Calculated properties

[r2SCAN meta-GGA] CsZnP (P63/mmc): formation enthalpy = -0.5 eV atom⁻¹
[WC] tetragonal Ta4MoW5 (P4/mmm): formation enthalpy = -0.1 eV atom⁻¹
[DFT-LDA] cubic NbIrPb (F-43m): formation enthalpy = -0.1 eV atom⁻¹
[DFT (PBEsol)] LiY4Zn2Al (R-3m): formation enthalpy = -0.3 eV atom⁻¹
[MACE-MPA-0 (machine-learned potential)] normal spinel CuGa2O4: formation enthalpy = -1.6 eV atom⁻¹ [measured: formation enthalpy -1228 kJ/mol (298 K)]
[RPA@r2SCAN] hexagonal CrB2 (P6_3/mmc): formation enthalpy = -0.4 eV atom⁻¹ [measured: CrB2 (hexagonal, P6/mmm): formation enthalpy -30 kcal/mol]
[DFT (PBEsol)] Pd4AuIn (C2/m): formation enthalpy = -0.3 eV atom⁻¹
[BEEF-vdW] hexagonal SrPt2Ag3 (P6/mmm): formation enthalpy = -0.3 eV atom⁻¹
[DFT-LDA] monoclinic RhCu2 (C2/m): formation enthalpy = 0.1 eV atom⁻¹
[HSE06 hybrid DFT] rhombohedral TaNb2B6 (R-3m): formation enthalpy = -0.8 eV atom⁻¹
[r2SCAN meta-GGA] tetragonal MgSc2CAs (P4/mmm): formation enthalpy = -0.8 eV atom⁻¹
[vdW-DF2] trigonal Pt3TeS3Se2 (P3m1): formation enthalpy = -0.4 eV atom⁻¹
[PET-OMat-S (machine-learned potential)] rhombohedral Mg2Zn3S2Te3 (R3m): formation enthalpy = -0.7 eV atom⁻¹
[r2SCAN+rVV10] monoclinic GeSnS2Se2 (Cm) (remark: doubtful: it includes the strain energy of another functional's geometry): formation enthalpy = -0.4 eV atom⁻¹
[DFT-LDA] hexagonal SrHOCl (P6_3mc) (remark: doubtful: it includes the strain energy of another functional's geometry): formation enthalpy = -2.4 eV atom⁻¹
[r2SCAN meta-GGA] Y2RuSi (P4/mmm): formation enthalpy = -0.5 eV atom⁻¹
[DFT (PBEsol)] LiAl2TaO6 (Pnnm): formation enthalpy = -2.8 eV atom⁻¹
[r2SCAN meta-GGA] cubic NaAuTe (F-43m): formation enthalpy = -0.5 eV atom⁻¹
[HSE06 hybrid DFT] LiVCoAl (F-43m): formation enthalpy = -0.1 eV atom⁻¹
[DFT (PBEsol)] tetragonal Sc8Zr2ZnIn (I4/mmm): formation enthalpy = -0.1 eV atom⁻¹
[MACE-MPA-0 (machine-learned potential)] monoclinic CaNi3ZnAl (P2/m): formation enthalpy = -0.4 eV atom⁻¹
[N12] cubic Be2Au (Fd-3m): formation enthalpy = -0.1 eV atom⁻¹
[HSE06 hybrid DFT] GaIn4As4N (Imm2): formation enthalpy = -0.1 eV atom⁻¹
[r2SCAN+D3(BJ)] tetragonal Ti2HfNbRu4 (P4/mmm): formation enthalpy = -0.7 eV atom⁻¹
[RPA@r2SCAN] tetragonal Sc2HfPd (P4/mmm): formation enthalpy = -0.4 eV atom⁻¹
[LAK] trigonal Sc2S (P-3m1): formation enthalpy = -1.3 eV atom⁻¹
[r2SCAN meta-GGA] monoclinic NbAg3Au (Cm): formation enthalpy = 0.2 eV atom⁻¹
[PET-OMAD-S (machine-learned potential)] Tl3InP2Sb2 (C2): formation enthalpy = 0.1 eV atom⁻¹
[vdW-DF3-opt2] HfAuMg2 (F-43m): formation enthalpy = -0.2 eV atom⁻¹
[HSE06 hybrid DFT] monoclinic Cu2CdSnSeS3 (Cm): formation enthalpy = -0.5 eV atom⁻¹
[WC] orthorhombic BaTl2Te4 (Cccm) (remark: doubtful: it includes the strain energy of another functional's geometry): formation enthalpy = -0.6 eV atom⁻¹
[optB88-vdW] orthorhombic Ga3In2P4Sb (Imm2) (remark: doubtful: it includes the strain energy of another functional's geometry): formation enthalpy = -0.2 eV atom⁻¹